Simulation summary

Li$_{2}$CuRh$_{3}$S$_{6}$ (space group R$\bar{3}$, rhombohedral) | RPA@r2SCAN (remark: doubtful: the cell and its end members may not have kept one structure) | mixing energy relative to LiRhS$_{2}$ and CuRhS$_{2}$ in the P$\bar{3}$m1 structure -3.936 meV per atom
LiCu2Rh3S6 (space group R-3) | r2SCAN meta-GGA (remark: doubtful: the cell and its end members may not have kept one structure) | mixing energy relative to LiRhS$_{2}$ and CuRhS$_{2}$ in the P$\bar{3}$m1 structure 2.555 meV per atom